Calculated properties

compound; system; method; remark; result
layer of atomic O on the Mo/Si-terminated tetragonal MoSi2(110) surface; oxygen coverage 5.6 nm⁻²; BEEF-vdW on rescaled rev-vdW-DF2 geometries; the same calculation in rev-vdW-DF2 missed its lab check on pure metals; mean adsorption energy per O atom (O taken from gaseous H2O minus H2, negative if exothermic) -0.78 eV
gas-phase dissociative ionization e⁻ + Fe(CO)3(NCMe) → Fe(CO)2(NCMe)⁺ (rearranged) + CO + 2 e⁻; NCMe: acetonitrile; PBE0-D3(BJ)//ωB97X-D3(BJ); not checked against measurements; thermochemical threshold energy at 0 K 7.32 eV